| formula | symmetry | system | functional | remark | result |
|---|---|---|---|---|---|
| hawleyite (CdS) | - | point defect P_S, under the most favourable growth conditions for the dopant, Δμ_P = -0.27 eV and Δμ_S = -1.54 eV relative to the elemental phases | r2SCAN with HSE06 band edges | the defect may not keep this charge in a larger cell; an unsure finite-size correction; not checked against measurements | defect formation energy at the valence band maximum (q = +3) 0.78 eV |
| ferroelectric LiNbO3 | R3c | point defect Cl_i, dopant-favourable growth limit, μ_Cl − μ_Cl(elemental) = -1.2 eV | r2SCAN with HSE06 band edges | a lower state may be missing; the guest may have taken a host atom's site; not checked against measurements | defect formation energy at the valence band maximum (q = +3) -1.57 eV; defect formation energy at the valence band maximum (q = +1) 2.37 eV; formation energy for E_F in the middle of the band gap 4.88 eV |
| molybdenite (MoS2) | P6_3/mmc | point defect K_Mo, under the most favourable growth conditions for the dopant, Δμ_K = -2.29 eV and Δμ_Mo = -2.79 eV relative to the elemental phases | r2SCAN+rVV10 with HSE06 band edges | a lower state may be missing; not checked against measurements | defect formation energy at the valence band maximum (q = -3) 9.35 eV |
| monoclinic As2Se3 | - | point defect F_i, dopant-favourable growth limit, μ_F − μ_F(elemental) = -2.95 eV | r2SCAN+rVV10 with HSE06 band edges | a lower state may be missing; the defect may not keep this charge in a larger cell; not checked against measurements | defect formation energy at the valence band maximum (q = +2) 1.09 eV |